Simulation summary

* m-O₂Zr, strontium–vacancy complex (Sr(Zr)–v(O)), charge +1, spin 1/2, on the O site with 3 Zr at a mean 2.09 Å, about C1 symmetry, nucleus: O with 3 Zr at 2.04 to 2.11 Å, 2.7 Å from the atom with the most spin: HSE06 (remark: this charge is never the stable one) principal ¹⁷O hyperfine value (smallest in size) -0.48 MHz, principal ¹⁷O hyperfine value (middle in size) -0.52 MHz, principal ¹⁷O hyperfine value (largest in size) -11.6 MHz, core-polarization part of the isotropic ¹⁷O hyperfine coupling 2.84 MHz
* gaseous RhCl(PF3), name: chloro(trifluorophosphine)rhodium: binary-encounter-Bethe (BEB) theory on G0W0 levels//ωB97X-D3(BJ) (remark: not checked against measurements; a ground state's spin is unsure) total electron-impact ionization cross section at 10 eV 0.0262 Å², total electron-impact ionization cross section at 12 eV 0.732 Å², total electron-impact ionization cross section at 15 eV 2.46 Å², total electron-impact ionization cross section at 20 eV 5.23 Å², total electron-impact ionization cross section at 30 eV 9.73 Å², total electron-impact ionization cross section at 50 eV 13.7 Å²
* monoclinic HfO₂(001) hydroxylated with 7.6 bridging OH/nm², recoil ejection of Hf from the surface, Hf atom 1.70 Å below the topmost atom, with 6 Hf-O bonds to the surface, recoil along the outward surface normal, 1.06 nm² cell, 0 K: PBEsol on r²SCAN geometries (remark: not checked against measurements) frozen-atom removal energy (to take neutral Hf far away with every atom frozen) 24.63 eV
* (0001)-oriented wurtzite Al₀.₆₇Sc₀.₃₃N between short-circuited titanium-terminated TiN(111) electrodes, 8 cation planes thick, ordered alloy with zigzag chains of the rarer cation, rock-salt TiN strained to fit the film, abrupt single-domain model, with Sc in place of all the outermost cations at its top interface, polarized toward the top interface, at the interface that the polarization points away from: r²SCAN+rVV10 (remark: not checked against measurements; the electrode is strained by up to 5.6%) areal density of contacts from the film's Sc to the electrode's Ti 14.5 per nm², shortest length of contacts from the film's Sc to the electrode's Ti 2.69 Å, mean length of contacts from the film's Sc to the electrode's Ti 3.18 Å